[r2SCAN ΔSCF on r2SCAN+rVV10 geometries] bare β-Ga2O3(010), surface Ga atom (bonded to 3 O, and to C of the adsorbate; 0.2 Å below the adsorbate-free surface's top heavy atom) beside reacted hexafluorobutadiene (split into F (on Ga) and C4F5 (on Ga and O)), coverage 0.73 per nm² (remark: its lab check passed, but had no case like this; the surface is metastable, as it has a lower form; its calibration, in a metal, may not carry over; other products may be lower): Ga 2p3/2 binding energy (referenced to the vacuum level of the adsorbate-free surface, calibrated to one measured line) = 1122.78 eV